First-principles data

## wurtzite AlN, substitutional cobalt impurity at the aluminum site (CoAl), charge -2, spin 1, about C1 symmetry, nucleus: N with 4 Al at 1.88 to 1.90 Å, 3.14 Å from the atom with the most spin
DD-PBE0 on HSE06 geometries results
isotropic ¹⁴N hyperfine coupling a: 2.04 MHz
axial ¹⁴N hyperfine coupling b (A∥ = a + 2b): 0.39 MHz
quadrupole coupling eQVzz/h of ¹⁴N: -0.07 MHz
net spin on the atom (in its Voronoi cell): 0.012 electrons

## BN [F-43m], substitutional magnesium impurity at the boron site (MgB), charge 0, spin 1/2, about C3v symmetry, nucleus: N with 4 B at 1.56 to 1.57 Å, 2.34 Å from the atom with the most spin, mean of 3 alike
r²SCAN on HSE06 geometries results
remark: in a test radical the isotropic part was over 25% off the all-electron value
isotropic ¹⁴N hyperfine coupling a: 5.74 MHz
axial ¹⁴N hyperfine coupling b (A∥ = a + 2b): 3.72 MHz